Computed values

DFT-r2SCAN gives an In atom (bonded to 5 O at 2.09 to 2.21 Å) in amorphous indium gallium oxide with an atomic In:Ga ratio of 1:1 (non-defective cell, melt-quench realization 5) (remark: such values missed their lab check, which had only other elements; a learned potential made the glass) an indium-115 quadrupolar coupling C_Q of 84 MHz and an asymmetry parameter of the nuclear quadrupole interaction of 0.74.

LAK on r2SCAN geometries predicts that an In atom (bonded to 6 O; 3.16 Å from the defect) at an O vacancy holding one H (charge +1; as H on metal; the missing O was bonded to 2 In and 1 Ga; nearest metals Ga at 1.9 Å, In at 2.3 Å, In at 2.6 Å, In at 3.2 Å and In at 3.4 Å) in amorphous indium gallium oxide with an atomic In:Ga ratio of 2:1 (remark: such values missed their lab check, which had only other elements; a learned potential made the glass) has an indium-115 quadrupolar coupling C_Q of 300 MHz.

DFT-r2SCAN gives an In atom (bonded to 6 O; 2.65 Å from the defect) at two interstitial H from a split H2 (charge 0; as one H on metal and a hydroxyl; the metals nearest to either H are In at 1.9 Å, In at 2.0 Å, In at 2.5 Å, In at 2.6 Å and In at 2.7 Å) in a-In–Ga–Zn–O with cation ratio In:Ga:Zn = 10:1:1 (remark: such values missed their lab check, which had only other elements; a learned potential made the glass) an indium-115 quadrupolar coupling C_Q of -210 MHz and an asymmetry parameter of the nuclear quadrupole interaction of 0.66.

DFT-r2SCAN gives an In atom (bonded to 5 O; 3.72 Å from the defect) at interstitial H (charge -1; as a hydroxyl; nearest metals In at 2.6 Å, In at 2.7 Å, In at 2.7 Å, In at 2.8 Å and In at 2.9 Å) in amorphous In<sub>2</sub>O<sub>3</sub> (a-In<sub>2</sub>O<sub>3</sub>) (remark: such values missed their lab check, which had only other elements; a learned potential made the glass; it may ionize in a larger cell; metals trap two of the electrons, and in HSE06 such forms are almost never as stable as charge +1; includes a lasting rearrangement of the glass) an indium-115 quadrupolar coupling C_Q of -225 MHz and an asymmetry parameter of the nuclear quadrupole interaction of 0.81.

LAK on r2SCAN geometries predicts that an In atom (bonded to 6 O; 2.67 Å from the defect) at interstitial H (charge -1; as a hydroxyl; nearest metals Ga at 2.5 Å, In at 2.7 Å, Ga at 2.7 Å, In at 2.9 Å and Ga at 3.1 Å) in a-In–Ga–Zn–O with cation ratio In:Ga:Zn = 3:1:1 (remark: such values missed their lab check, which had only other elements; a learned potential made the glass; it may ionize in a larger cell; metals trap two of the electrons, and in HSE06 such forms are almost never as stable as charge +1; includes a lasting rearrangement of the glass) has an indium-115 quadrupolar coupling C_Q of 153 MHz.